Computed values

sinoite (disilicon dinitride oxide), point defect Agᵢ by DD-RSH-CAM (remark: a lower state may be missing; the carriers may be the host's own; a charge may not be stable; this method missed its lab check on levels) -> full width at half maximum of the emission band at 300 K for hole capture at charge 0 0.70 eV
Nb(110) with 4.9 Cl/nm² on the terrace, etch step *NbOCl2 + *Cl → NbOCl3(g) (the Nb is an adatom, and takes Cl from the terrace), 1.23 nm² cell by rev-vdW-DF2//r²SCAN+rVV10 (remark: not checked against measurements; the initial surface has a lower form) -> energy change of reaction through to fully separated products 4.31 eV, energy of reaction to the adsorbed products, desorption energy not included -0.17 eV
gaseous Ir(OAc)2, name: bis(acetato)iridium by ωB97M-V//ωB97X-D3(BJ) -> contribution of iridium 5d atomic orbitals to the molecular orbital holding the excess electron in the relaxed anion 94 %, contribution of oxygen 2p atomic orbitals to the molecular orbital holding the excess electron in the relaxed anion 5 %, root-mean-square (RMS) radius of the orbital occupied by the extra electron in the geometry-optimized anion 1.1 Å
free pair of neutral phosphorus and barium atoms, lowest electronic state found, spin-unrestricted by scalar-relativistic MP2 (remark: unlike r2SCAN's) -> net number of unpaired electrons at 0.35 Å 3, net number of unpaired electrons at 1 Å 1
bcc W(001)/N (8.3 atoms/nm²)/bcc W(001) interface, listed from the bottom up, close-packed rows parallel by RPBE (remark: the same calculation in r2SCAN missed its lab check; an idealized interface) -> work of separation at the weakest cut 3.99 J m-2
Si₀.₅Ge₀.₅(001) 2×1 surface with spectator H adatoms away from the reaction site, its in-plane lattice fixed to that of Si (−2.0% strain), reaction SiH2Cl2(g) → SiH2Cl* + Cl* (dissociative adsorption; SiH2Cl goes to the Ge atom and Cl to the Si atom) at the two atoms of one dimer (bare Si and bare Ge), 2.36 nm² cell by r²SCAN+rVV10 (remark: not checked against measurements; one random arrangement of the alloy) -> adsorption energy of the reactant before it reacts (negative values mean binding) -0.40 eV, ΔE_rxn from the separated reactants to the product -2.10 eV
an O vacancy near the interface of amorphous HfO2 on amorphous InGaZn4O7, 5.4 Å into the amorphous HfO2 from interface 1, at a site bonded to 3 Hf, Fermi level at the VBM of amorphous InGaZn4O7, against O2 molecules by r²SCAN (remark: one site in one model; the defect moves or rebonds away from this site; not converged with the cell's size; a lower structure may be missing; not checked against measurements) -> E_f (q = +2) -0.26 eV
Mo at the coincidence interface of Cu(111) with β-Si3N4(0001), one solute atom per 0.50 nm², matched at 9:1 surface cells, rotated by 0°, Si3N4 strained by -0.3% and -0.3% by RPBE (remark: the same calculation in r2SCAN missed its lab check; an idealized interface, with no sites tried inside the Si3N4; the conductor would break within itself first; the fracture surfaces are metastable; includes a transfer of charge that parted faces wouldn't have) -> Rice-Wang embrittlement energy per solute atom, signed negative for embrittlers and positive for cohesion enhancers, solute ending up on the Si₃N₄ fracture surface 0.08 eV
Al-doped polar orthorhombic ZrO₂ (Pca2₁) with Al on 12.5% of cation sites, compensating vacancies on 3.12% of O sites, and the dopants filling adjacent cation planes normal to b in turn, stress-free, Zr28Al4O62 cell by r²SCAN (remark: not checked against measurements; the polar phase is strongly distorted) -> calculated energy band gap (counting any defect levels) 4.2 eV
gaseous MoCp2F2, name: bis(cyclopentadienyl)difluoromolybdenum by binary-encounter-Bethe (BEB) theory on Hartree-Fock orbitals with an ωB97M-V threshold (remark: not checked against measurements; Hartree-Fock's electronic state may differ from DFT's) -> maximum total electron ionization cross section σ_max 27.2 Å², electron energy at which the ionization cross section peaks 82 eV
gas-phase reaction Sn(iPr)4 → Sn(iPr)3 + iPr by a collision-limit estimate on ωB97M(2)//PBE0-D3(BJ) (remark: not checked against measurements) -> log10 of the upper limit to the high-pressure-limit rate constant (s⁻¹) at 200 °C -8.3, log10 of the upper limit to the high-pressure-limit rate constant (s⁻¹) at 300 °C -3.2, log10 of the upper limit to the high-pressure-limit rate constant (s⁻¹) at 400 °C 0.3
bare CoSi2(111), ending in a Si-Co-Si trilayer, C atom (bonded to O and Co; C-O 1.14 Å, C-Co 1.80 Å; one of 2 alike) of intact adsorbed Co(CO)3(NO), coverage 0.91 per nm² by r²SCAN ΔSCF on r²SCAN+rVV10 geometries (remark: not checked against measurements; at best metastable, as a reacted form is lower) -> C 1s core-electron binding energy shift (ΔCEBE) from the C with bonded neighbours O and Co in Co(CO)₃(NO) vapour, once the pre-adsorption work function is added to the surface value -2.30 eV, initial-state part of the C 1s shift (relative to C bonded to O and Co in gaseous Co(CO)3(NO), after adding the adsorbate-free surface's work function) 0.24 eV, final-state (screening) part of the C 1s shift (relative to C bonded to O and Co in gaseous Co(CO)3(NO), after adding the adsorbate-free surface's work function) -2.54 eV
an O vacancy with added H near the interface of amorphous SiO2 on amorphous InGaZnO4 (model 2), 0.4 Å into the amorphous SiO2 from interface 1 by HSE (remark: one site in one model; shallow levels aren't counted; the passivant doesn't stay bonded at the defect; includes a wider rearrangement of the stack; its depth differs with its charge) -> preferred charge state for a Fermi level at the valence band top of amorphous InGaZnO₄ 3 e, q at EF = E_CBM of amorphous InGaZnO₄ 1 e
ZnO (space group P63mc) doped with 2.6×10²¹ cm⁻³ Sc (6.25% of the Zn sublattice), periodic array of neutral dopants, at the undoped r2SCAN lattice, no spin-orbit coupling by HSE06 on r²SCAN geometries (remark: not checked against measurements) -> rms electron–defect scattering matrix element of the dopant multiplied by supercell volume Ω, for q = 0.60 Å⁻¹ at 1.05 eV from the conduction band edge 14 eV Å³
gaseous Al2(C12H22N2Si2)(Me)4 (C12H22N2Si2 has SMILES C[Si](C)(C)[N-]c1ccccc1[N-][Si](C)(C)C), from the crystal with space group P2/c, 2 formula units per primitive cell by rev-vdW-DF2 -> magnitude of the molecular dipole 0.83 D, Al-C bond length (avg.) 1.971 Å, Al-N bond length (avg.) 2.019 Å
deprotonation of [Si(C₆H₆O₇)(OH)₂(H₂O)] to [Si(C₆H₆O₇)(OH)₃]⁻ and H⁺ in aqueous solution, ligand, in any protonation state: citrate by ωB97M-V/C-PCM//B3LYP-D4 with no outer waters and a literature proton hydration energy (remark: the same calculation in ωB97M-V/SMD missed its lab check) -> pK_a at 25 °C -2.3
In-Ga-Zn oxide (amorphous, 4:1:1 metal atomic ratio), O atom (neighbours In at 2.05 Å (which has 5 O), In at 2.08 Å (6 O), In at 2.11 Å (6 O)), defect-free, quenched sample 3, 1 eV broadening, energy scale calibrated to ZnO's measured peak by r²SCAN with half a core hole (remark: not checked against measurements; a learned potential made the glass) -> σ_peak (O K-edge absorption, 1st of 2 peaks) 0.96 Mb, O K-edge XAS peak cross-section (peak 2 of 2) 0.90 Mb
clean Mo(110), reaction Hf(OiPr)4 → Hf(OiPr)3* + OiPr* (Hf(OiPr)4 = tetraisopropoxohafnium), 1.54 nm² cell by r²SCAN+rVV10 (remark: not checked against measurements) -> reaction energy to the adsorbed products relative to the separated reactants (annealed surface) -3.97 eV
2H-molybdenum(IV) selenide, point defect Sn_Se by r²SCAN+rVV10 (remark: the spin is unsure) -> number of unpaired electrons in the 0 charge state 2, number of unpaired electrons in the -1 charge state 1, number of unpaired electrons in the -2 charge state 0.0, Sn local moment for q = 0 (PAW sphere) 0.18 Bohr magnetons, Sn local moment for q = -1 (PAW sphere) 0.10 Bohr magnetons
a-InGaZnO₄ (cooling rate 270 K/ps), 13 O atoms (those within 4 Å of the defect) at interstitial H (charge -1; as H on metal; nearest metals Zn at 1.7 Å, In at 1.9 Å, Ga at 2.9 Å, In at 3.1 Å and Ga at 3.5 Å) by r²SCAN (remark: not checked against measurements; a learned potential made the glass; usually not the lowest form at this charge; includes a lasting rearrangement of the glass; without the cell's charged background, about 0.2 eV higher per unit of positive charge) -> average initial-state O 1s core-level binding energy shift relative to the same atoms in the defect-free structure -0.10 eV
Ti in place of one Ru atom 2.2 Å below the Ru/Si-terminated CsCl-type RuSi(110) surface by BEEF-vdW on rescaled rev-vdW-DF2 geometries (remark: the same calculation in rev-vdW-DF2 missed its lab check on pure metals) -> E_f(Ti_Ru) with respect to solid Ti and Ru 0.49 eV, energy of the impurity at this site relative to the same kind of site 4.2 Å deep (negative means more stable here) -0.55 eV
hydroxylated bixbyite In2O3(111), with 3.4 bridging OH per nm², N atom (in C9H24HfN3; bonded to 2 C and Hf; accepting an H bond from O) of the adsorbed product of the step O-H* + Hf(NEtMe)4 → O-Hf(NEtMe)3* + HNEtMe, coverage 0.56 per nm² by r²SCAN ΔSCF on r²SCAN+rVV10 geometries (remark: its lab check passed, but had no case like this; the product may have lower forms; less sure, as electrons probably drifted into a level that the hole pulls down) -> EB(N 1s) (adsorbate-free surface E_vac = 0, calibrated to one experimental line) 401.87 eV
orthorhombic molybdenum(VI) fluoride in #62 by rev-vdW-DF2 (remark: has imaginary modes) -> nearest-neighbour F-F distance 2.602 Å, closest F-Mo contact 1.841 Å
bare Ru(0001), reaction HfCp(NMe2)3 → Hf(C5H5)(NMe2)2* + NMe2* (HfCp(NMe2)3 = (cyclopentadienyl)tris(dimethylamido)hafnium) at a full inhibitor layer of aniline (bound by aniline → C6H6N* + ½ H2; 1.9 per nm²), 1.57 nm² cell, gas at 10 Pa by transition-state theory on optB88-vdW//r²SCAN+rVV10 (remark: not checked against measurements; an unconfirmed saddle; with estimated vibrations) -> log10 of the forward rate constant from the adsorbed state (s⁻¹) at 250 °C -14.0
gas-phase fragmentation of the WS anion to S⁻ and neutral W by ωB97M-V//ωB97X-D3(BJ) (remark: not checked against measurements; includes a large, rough spin-orbit shift; a ground state's spin is unsure) -> dissociation energy at 0 K 4.57 eV
WSi2 in I4/mmm, slip by 1/2[1-11] on (110), between atomic planes 2.27 Å apart by r²SCAN -> Burgers vector magnitude of the slip 4.514 Å
4H-carborundum, point defect Tiᵢ, 4H polytype, charge 0, spin 1, about Cs symmetry, nucleus: Si with 4 C at 1.86 to 1.98 Å and 1 Ti at 2.45 Å, 2.45 Å from the atom with the most spin, mean of 2 alike by PBEsol on HSE06 geometries (remark: the ground state is unsure; the isotropic part lacks core polarization) -> isotropic hyperfine interaction with the ²⁹Si nucleus 4.58 MHz, ²⁹Si dipolar hyperfine coupling T (A∥ = a_iso + 2T) 0.76 MHz
reaction Si2H6* + I* → SiH3SiH2* + HI* on Si-terminated TaSi2(10-12) precovered with 6.5 I per nm², 1.53 nm² cell by RPBE//rev-vdW-DF2 (remark: the barrier may be too high, as the path starts above the reactants' lowest state; the surface itself rearranges; the layer rearranges into a higher form than its reference, and a lower one may exist; the search may have missed a lower arrangement of the layer; the clean surface was searched harder than the layer; only an estimate, as no saddle converged; it binds differently on the clean surface) -> ΔETS relative to the clean surface (gas-phase reference for both) 4.66 eV
Cu₂O(100) with 5.6 bridging OH/nm² (model of native copper oxide), reaction O-[C3H9Si]* + HfCl4 → O-HfCl3* + [C3H9Si]Cl at a full inhibitor layer of (dimethylamino)trimethylsilane (bound by SiMe3(NMe2) + H* → SiC3H9* + C2H7N; 2.8 per nm²), 1.43 nm² cell by r²SCAN+rVV10 -> Bader atomic charge of the O atom taking part in the reaction, at the transition state -1.27 e, Bader atomic charge of the Si atom taking part in the reaction, at the transition state 2.90 e, Bader atomic charge of the Hf atom taking part in the reaction, at the transition state 2.48 e, Bader atomic charge of the Cl atom taking part in the reaction, at the transition state -0.73 e
La-substituted wurtzite AlN (16.7% of all cation sites) with substitution limited to every second c-plane cation layer, stress-free, Al40La8N48 cell, lowest unconstrained path found for polarization reversal in 48 formula units by GGA-PBEsol (remark: not checked against measurements) -> polarisation switching barrier 55.0 meV per formula unit
gaseous InCl(NEt2), name: chloro(diethylamido)indium by binary-encounter-Bethe (BEB) theory on Hartree-Fock orbitals with an ωB97M-V threshold (remark: not checked against measurements) -> maximum total electron ionization cross section σ_max 19.9 Å², electron energy at which the ionization cross section peaks 74 eV
GaAs (space group F-43m) doped with Al to 1.4×10²¹ cm⁻³ (6.25% substitution of Ga), periodic array of neutral dopants, at the undoped r2SCAN lattice, no spin-orbit coupling by HSE06 on r²SCAN geometries (remark: this method missed its lab check) -> calculated energy gap change due to doping, between the band edges of host character 0.092 eV